BeZn₂S₃ [P3m1], +3% biaxial strain in the (10-10) plane | PET-OMat-S+D3(BJ) (machine-learned potential) | atomic volume: 18.2 Å³/atom